Computed values

Task: estimate the r2SCAN meta-GGA result for substitutional Y on the Ga site at a pure-screw threading dislocation (b = c) in gallium mononitride (P63mc) (pure screw, b = [0001] along its own line, minimum-energy core found, single defect in a cell 10.4 Å long along the line).
Answer: d_NN(Y), bulk, q = 0 2.18 Å, q_Löwdin(Y), bulk, defect charge 0 1.07 e and bulk defect relaxation volume (q = 0) 11.4 Å^3